Computed values

Bi2CuAgO4 [P-6m2] by MACE-MPA-0 (machine-learned potential) -> B0 80 GPa
Y2Cu2Se [P-6m2] by PET-OMat-S (machine-learned potential) -> B0 73 GPa
Zr2WGe6 [C222] by DFT-r2SCAN -> B0 139 GPa
Cu2CdSiS3Se [Cm] by DFT-r2SCAN -> B0 78 GPa